vacuum-separated ZrO$_{2}$ (110) slab containing 16 cation planes and constructed from the non-centrosymmetric orthorhombic structure (space group Pca2_1), polar axis c, bare / r²SCAN+rVV10 (remark: not checked against measurements) / cation layer 1 effective coordination number (layers numbered from the surface, mean of top and bottom) 5.2 / cation layer 2 effective coordination number (layers numbered from the surface, mean of top and bottom) 6.6 / cation layer 3 effective coordination number (layers numbered from the surface, mean of top and bottom) 6.8 / cation layer 4 effective coordination number (layers numbered from the surface, mean of top and bottom) 6.8 / cation layer 5 effective coordination number (layers numbered from the surface, mean of top and bottom) 6.8 / cation layer 6 effective coordination number (layers numbered from the surface, mean of top and bottom) 6.8
unsupported (110) nanosheet comprising 6 cationic layers of t-Hf$_{0.5}$Zr$_{0.5}$O$_{2}$ (P42/nmc), indexed on a 3.6 × 3.6 × 5.2 Å cell, Hf and Zr in alternate planes, 1×2 cell, bare, held to its symmetry / r²SCAN+rVV10 (remark: not checked against measurements; keeps its phase only while its symmetry is held) / cation layer 1 effective coordination number (layers numbered from the surface, mean of top and bottom) 5.3 / cation layer 2 effective coordination number (layers numbered from the surface, mean of top and bottom) 6.3 / cation layer 3 effective coordination number (layers numbered from the surface, mean of top and bottom) 6.7
vacuum-separated HfO$_{2}$ (100) slab containing 6 cation planes and constructed from the non-centrosymmetric orthorhombic structure (space group Pca2_1), polar axis c, with 3 H2O taken up on each face per 25 Å² cell / r²SCAN+rVV10 (remark: not checked against measurements; some molecules are loosely bound and turn easily; sensitive to the arrangement of H) / effective coordination number in cation layer 1, counted from the surface with the higher vacuum level 6.8 / effective coordination number in cation layer 2, counted from the surface with the higher vacuum level 6.8 / effective coordination number in cation layer 3, counted from the surface with the higher vacuum level 6.8 / effective coordination number in cation layer 4, counted from the surface with the higher vacuum level 6.8 / effective coordination number in cation layer 5, counted from the surface with the higher vacuum level 6.8 / effective coordination number in cation layer 6, counted from the surface with the higher vacuum level 6.8
a free-standing (001) film of 6 cation layers cut from brookite (Pbca) TiO2, indexed on a 9.2 × 5.4 × 5.1 Å cell, with 2 × (O added as a peroxide) on each face per 50 Å² cell / r²SCAN+rVV10 (remark: not checked against measurements) / effective coordination number in cation layer 1, counted from the surface with the higher vacuum level 4.8 / effective coordination number in cation layer 2, counted from the surface with the higher vacuum level 5.7 / effective coordination number in cation layer 3, counted from the surface with the higher vacuum level 5.8 / effective coordination number in cation layer 4, counted from the surface with the higher vacuum level 5.8 / effective coordination number in cation layer 5, counted from the surface with the higher vacuum level 5.7 / effective coordination number in cation layer 6, counted from the surface with the higher vacuum level 5.4